{"compound": "bare monoclinic HfO2(-111)", "system": "reaction SiH2(NEt2)2 → SiH2(NEt2)* + NEt2* (dissociative adsorption), 1.31 nm² cell", "method": "ωB97M-V//r²SCAN+rVV10", "remark": "not checked against measurements", "adsorption energy before reaction (negative if bound) [eV]": -2.12, "reaction energy relative to the separated reactants [eV]": -1.98, "reaction energy relative to the separated reactants, product at the best site found [eV]": -2.60}
{"compound": "clean GaAs (110) facet", "system": "reaction As(CH3)3(g) → As(CH3)2* + CH3* (dissociative adsorption; As(CH3)2 goes to the As atom and CH3 to the Ga atom) at two bonded surface atoms (bare Ga and bare As), 1.35 nm² surface cell", "method": "rev-vdW-DF2//r²SCAN+rVV10", "remark": "not checked against measurements", "adsorption energy before reaction (negative if bound) [eV]": -0.94, "reaction energy relative to the separated reactants [eV]": -0.86}
{"compound": "(100) silicon with a 2×1 dimer reconstruction and every dimer atom singly Cl-terminated", "system": "etch step (*Si)2(*SiCl)SiCl + CF3(g) → (*Si)(*SiCl)SiCl(CF3) + *Si• (CF3• breaking the Si-Si back bond), 1.18 nm² surface cell", "method": "HSE06-D3(BJ)//r²SCAN+rVV10 with a ωB97M-V cluster correction", "remark": "not checked against measurements", "reactant adsorption energy (negative if bound) [eV]": -0.10, "reaction energy from separated reactants to product [eV]": -0.03}
{"compound": "α-cristobalite SiO2(101) with a single-silanol density of 4.9 nm⁻²", "system": "reaction O-Si(SiCl3)Cl2* + H2O → O-SiCl2(OH)* + SiHCl3 (co-reactant's ligand exchange; following O-H* + Si2Cl6 → O-Si(SiCl3)Cl2* + HCl; the grafted Si is bonded to one O of the surface; SiCl3 = trichlorosilyl), 1.63 nm² supercell", "method": "r²SCAN+rVV10", "remark": "not checked against measurements", "reactant adsorption energy (negative if bound) [eV]": -0.69, "energy of reaction ΔEr at the most favourable site studied (reactants and products both separated) [eV]": -1.30}
{"compound": "Ge(001) surface with a 2×1 surface unit cell and F termination", "system": "reaction H2(g) + F* → H* + HF(g) (exchange with a surface group; the two bonds swap partners) at a surface Ge atom, 2.56 nm² surface cell", "method": "HSE06-D3(BJ)//r²SCAN+rVV10", "remark": "not checked against measurements", "adsorption energy before reaction (negative if bound) [eV]": -0.10, "E_rxn (separated products vs. separated reactants) [eV]": -0.04, "product-complex energy relative to the separated reactants (products adsorbed, not yet desorbed) [eV]": -0.50, "desorption energy of the gaseous product [eV]": 0.46}
{"compound": "bare hexagonal La2O3(0001)", "system": "etch step *LaBr2 + HBr(g) → *LaBr2-Br + H (on 1 O), where Br is shared with La (HBr splitting its H-Br bond; once the site has reacted with 2 HBr), 1.20 nm² cell", "method": "r²SCAN+rVV10", "remark": "not checked against measurements", "reactant adsorption energy (negative if bound) [eV]": -0.36, "reaction energy from separated reactants to product [eV]": -2.27}
{"compound": "Si0.5Ge0.5(100)-(2×1), with one H on each dimer atom", "system": "etch step (*GeH)(*Si)2SiH + Cl2(g) → (*Si)2SiHCl + *GeHCl (Cl2 breaking the Si-Ge dimer bond), at the Si that starts bonded to H at 1.49, Si at 2.35, Si at 2.36 and Ge at 2.46 Å, whose 2.46 Å bond breaks, 1.22 nm² cell", "method": "RPBE//r²SCAN+rVV10", "remark": "not checked against measurements; one random arrangement of the alloy", "reactant adsorption energy (negative if bound) [eV]": 0.09, "reaction energy at the most favourable site found (product relative to separated reactants) [eV]": -2.57}
{"compound": "anatase TiO2(001) ALD starting surface with 4.7 terminal hydroxyls (OH) per nm²", "system": "reaction O-H* + SiH2Cl2 → O-SiH2Cl* + HCl (first ligand exchange), 1.28 nm² surface cell", "method": "RPBE//r²SCAN+rVV10", "remark": "not checked against measurements; a more strongly bound state lies off this path", "adsorption energy before reaction (negative if bound) [eV]": 0.21}
{"compound": "Al2O3(1-102) (α phase, clean surface)", "system": "etch step CHF3(g) → CHF2 (on 1 Al and 1 O) + F (on 1 Al) (CHF3 breaking its C-F bond), 1.22 nm² surface cell", "method": "RPBE//r²SCAN+rVV10", "remark": "not checked against measurements", "reactant adsorption energy (negative if bound) [eV]": 0.12, "reaction energy from separated reactants to product [eV]": -0.96}
{"compound": "clean MgO(100) surface", "system": "etch step CCl4(g) → CCl3 (on 2 Mg) + Cl (on 2 Mg), where the CCl3 is held only through its Cl, with no bond from its C to the surface (CCl4 breaking its C-Cl bond), 1.41 nm² surface cell", "method": "HSE06-D3(BJ)//r²SCAN+rVV10", "remark": "not checked against measurements", "reactant adsorption energy (negative if bound) [eV]": -0.69}
{"compound": "5-coordinate surface site on α-AlF3(01-12)", "system": "ligand transfer F* + BCl3 → Cl* + BFCl2, which hands Cl to a top Al atom (originally bonded to 5 F; already with 2 Cl in place of as many F), 1.92 nm² surface cell", "method": "HSE06-D3(BJ)//r²SCAN+rVV10", "remark": "not checked against measurements", "adsorption energy before reaction (negative if bound) [eV]": -1.04}
{"compound": "GaF3(01-12) (6-fold coordinated site)", "system": "ligand transfer F* + Hacac → acac* + HF, which hands acac to a top Ga atom (originally bonded to 6 F), 2.01 nm² surface cell", "method": "RPBE//r²SCAN+rVV10", "remark": "not checked against measurements", "adsorption energy before reaction (negative if bound) [eV]": -0.81, "reaction energy at infinite separation of both reactants and products [eV]": -0.17}
{"compound": "otherwise adsorbate-free InN(10-10) surface", "system": "reaction NH3(g) + CH3* → NH2* + CH4(g) (exchange with a surface group; the molecule's H atom bonds to the surface group's C atom, and the rest of the molecule stays on the surface) at a surface In atom, H adsorbed on a neighbouring N atom, 1.61 nm² slab cell", "method": "r²SCAN+rVV10", "remark": "not checked against measurements", "adsorption energy before reaction (negative if bound) [eV]": -1.52, "E_rxn (separated products vs. separated reactants) [eV]": -0.70, "product-complex energy relative to the separated reactants (products adsorbed, not yet desorbed) [eV]": -0.65}
{"compound": "4H-SiC(0001):H (1 H per top Si)", "system": "etch step (*C)3Si• + HF(g) → (*C)3SiF + H(g) (the dangling bond taking F from HF), 0.98 nm² surface cell", "method": "RPBE//r²SCAN+rVV10", "remark": "not checked against measurements; on the hexagonally stacked one of this polytype's two terraces", "reactant adsorption energy (negative if bound) [eV]": -0.07, "energy of reaction for infinitely separated reactants and products [eV]": -0.29, "adsorbed product complex energy with respect to the isolated reactants [eV]": 0.06}
{"compound": "hydroxylated rutile SnO2 (110) surface with terminal and bridging OH densities of 4.7 and 4.7 nm⁻² respectively", "system": "reaction O-H* + InMe2(dmp) → O-InMe(dmp)* + CH4 (first ligand exchange; dmp = 3-dimethylaminopropyl), 1.29 nm² surface cell", "method": "RPBE//r²SCAN+rVV10", "remark": "not checked against measurements; sensitive to the slab's thickness", "adsorption energy before reaction (negative if bound) [eV]": 0.42}
{"compound": "otherwise adsorbate-free AlAs(110) surface", "system": "reaction AsH3(g) + CH3* → AsH2* + CH4(g) (exchange with a surface group; the molecule's H atom bonds to the surface group's C atom, and the rest of the molecule stays on the surface) at a surface Al atom, H adsorbed on a neighbouring As atom, 1.36 nm² slab cell", "method": "RPBE//r²SCAN+rVV10", "remark": "not checked against measurements", "adsorption energy before reaction (negative if bound) [eV]": -0.25, "E_rxn (separated products vs. separated reactants) [eV]": -0.70, "product-complex energy relative to the separated reactants (products adsorbed, not yet desorbed) [eV]": -0.52, "desorption energy of the gaseous product [eV]": -0.18}
{"compound": "bare m-ZrO2(-111)", "system": "reaction N2H4 → NHNH2* + H* (dissociative adsorption), 1.33 nm² supercell", "method": "HSE06-D3(BJ)//r²SCAN+rVV10", "remark": "not checked against measurements", "reactant adsorption energy (negative if bound) [eV]": -1.87, "reaction energy relative to the separated reactants [eV]": -1.16, "ΔE from the isolated reactants to the product at the lowest-energy site found [eV]": -1.69}
{"compound": "clean GaP(110)", "system": "etch step *Ga + *PH2 + HCl(g) → *Ga-Cl + PH3(g) (HCl turning PH2 into PH3; once the site has reacted with 2 HCl), 1.25 nm² surface cell", "method": "HSE06-D3(BJ)//r²SCAN+rVV10", "remark": "not checked against measurements", "adsorption energy before reaction (negative if bound) [eV]": -0.45, "reaction energy at infinite separation of both reactants and products [eV]": 0.88, "energy of reaction at the most favorable site found, from isolated reactants to desorbed products [eV]": -0.53, "final-state energy before desorption, relative to the separated reactants [eV]": -0.32}
{"compound": "bare Re(0001)", "system": "reaction WCl5 → WCl4* + Cl* (dissociative adsorption), 1.05 nm² cell", "method": "r²SCAN+rVV10", "remark": "not checked against measurements", "adsorption energy before reaction (negative if bound) [eV]": -5.03, "reaction energy relative to the separated reactants [eV]": -5.13, "reaction energy relative to the separated reactants, product at the best site found [eV]": -5.85}
{"compound": "hydroxylated bixbyite In2O3(111) (3.4 bridging OH nm⁻²)", "system": "etch step *In + *OH + HF(g) → *In-F + H2O(g) (HF turning OH into H2O), 1.78 nm² surface cell", "method": "rev-vdW-DF2//r²SCAN+rVV10", "remark": "not checked against measurements", "reactant adsorption energy (negative if bound) [eV]": -0.96, "energy of reaction for infinitely separated reactants and products [eV]": -0.38, "energy of reaction for the most favourable site examined, with reactants and products at infinite separation [eV]": -0.38, "adsorbed product complex energy with respect to the isolated reactants [eV]": -1.15}
{"compound": "hydroxylated β-Ga2O3(010), with 5.8 terminal OH and 5.8 bridging OH per nm²", "system": "reaction O-H* + WF6 → O-WF5* + HF (first ligand exchange), 1.37 nm² cell", "method": "HSE06-D3(BJ)//r²SCAN+rVV10", "remark": "not checked against measurements; a more strongly bound state lies off this path", "adsorption energy before reaction (negative if bound) [eV]": -1.02}
{"compound": "clean InP(110)", "system": "reaction H2S → SH* + H* (dissociative adsorption), 1.47 nm² surface cell", "method": "ωB97M-V//r²SCAN+rVV10", "remark": "not checked against measurements", "adsorption energy before reaction (negative if bound) [eV]": -0.79, "reaction energy relative to the separated reactants [eV]": -1.17}
{"compound": "GaN(10-10), with one NH2 on each top Ga and one H on each top N", "system": "reaction N-H* + WF6 → N-WF5* + HF (first ligand exchange), 0.99 nm² cell", "method": "rev-vdW-DF2//r²SCAN+rVV10", "remark": "not checked against measurements; includes a rearrangement of the surface; other bonds change too", "reactant adsorption energy (negative if bound) [eV]": -1.27}
{"compound": "bare wurtzite ZnO(10-10)", "system": "reaction BCl3 → BCl2* + Cl* (dissociative adsorption), 1.34 nm² supercell", "method": "r²SCAN+rVV10", "remark": "not checked against measurements", "reactant adsorption energy (negative if bound) [eV]": -2.62, "reaction energy relative to the separated reactants [eV]": -3.01}